## Ce2SeF4 in R-3m, (10-11) surface, 3.5 Å film
PBEsol results
net magnetic moment μ: 0.3 Bohr magnetons per atom

## Ni2AuIn in P4/mmm, Cu substituting for Au, 1 in 8
r2SCAN+rVV10 results
remark: doubtful: the average over energy may be far from the value at the Fermi level itself, and can even change the other way
density of electronic states g(E) within roughly 0.4 eV on either side of the Fermi level: 0.523 states/eV per atom

## Nb5Se4 in I4/m, Mo substituting for Nb (7-fold site), 1 in 15
WC results
density of electronic states g(E) within roughly 0.4 eV on either side of the Fermi level: 0.588 states/eV per atom

## Ca₂Cu in Pnma
PET-OMat-S (machine-learned potential) results
volume: 30 Å3/atom